[r²SCAN] Mg10Zn10Ge2Si18AsN39 [P1]: ρ_calc = 4.19 g/cm³, decomposition energy ΔE_d (compound minus competing phases) = 42 meV/atom, E_coh per atom = 4.98 eV per atom
[r²SCAN] W2Ni15AlSb2 [R-3m]: mean atomic volume = 11.9 Å³ per atom
[HSE] ScAl3O6 [Pna21]: calculated min. direct gap = 6.93 eV
[r²SCAN] Pt6Cu5As [Immm], (123) surface: surface energy per unit area = 1.49 J/m^2